Computed values

Task: estimate the MS2 result for cervantite (antimony(III,V) oxide).
Answer: E_form -1.40 eV/atom
Experiment gives it a formation enthalpy of -214 kcal/mol for Sb2O4 (orthorhombic, 298 K).

Q: What does HSEsol give for B1 Fe1 O4 Pb1 (Pnma)?
A: The E_form is -1.91 eV/atom.

Q: What does optB86b-vdW give for K3 Na1 Se8 Sn3 (P4/nbm)?
A: The E_form is -0.79 eV/atom.

Q: What does r²SCAN+D3 give for Mg7Si4O14(OH)2 (C2)?
A: The E_form is -2.89 eV/atom.